Simulation summary

Crystal & System & Method & Remark & O 1s core-level shift (CLS) from the mean O binding energy in the pristine film [eV] \\
\hline
amorphous InGaZnO$_{4}$ generated with a cooling rate of 270 K/ps & O atom (neighbours Ga at 1.84 Å (which has 4 O), Zn at 1.99 Å (4 O), Zn at 2.04 Å (4 O); 1.84 Å from the defect) at an O vacancy holding one H (charge +1; as H on metal; the missing O was bonded to 1 In and 2 Zn; nearest metals Zn at 1.8 Å, In at 2.2 Å, Zn at 2.3 Å, In at 2.8 Å and Ga at 3.1 Å) & HSE06 ΔSCF on r2SCAN geometries & not checked against measurements; a learned potential made the glass; includes a lasting rearrangement of the glass; without the cell's charged background, about 0.2 eV higher per unit of positive charge & 0.01 \\